Calculated properties

The reaction HfCl4 → HfCl3* + Cl* at a full inhibitor layer of 3-hexyne (bound by hexyne → C6H9* + H*; 2.6 per nm²), less one molecule per cell, on bare C54-TiSi2(001) (1.57 nm² cell) was studied in rev-vdW-DF2//r2SCAN+rVV10 (remark: not checked against measurements; the slab has a lower form), where its ΔEr for forming the adsorbed products from the non-interacting reactants equals -2.60 eV. CHC(O)CHO* dissociation to CHC(O)CO* + H* at the (111) surface of copper was studied in rev-vdW-DF2 (remark: not checked against measurements), where its reaction energy with each species adsorbed separately equals 0.59 eV. Within RPBE//rev-vdW-DF2, CHC* dissociation into CH* and C* on Ru(0001) with 3.9 preadsorbed O atoms per nm² (simulation cell of 1.02 nm² in the surface plane) (remark: not checked against measurements) is found to have a reaction energy with each species adsorbed separately of 0.31 eV. Within rev-vdW-DF2//r2SCAN+rVV10, the reaction Sn (second layer) + Si (top layer) → Sn (top layer) + Si (second layer) (direct exchange between the top two layers; the two bonded atoms swap places directly, with no adatom or vacancy to help) on Si(001)-(2×1)-Cl surface with the in-plane lattice strained +3.0% from its unstrained value (2.51 nm² slab cell) (remark: not checked against measurements) is found to have an E_rxn of 0.09 eV.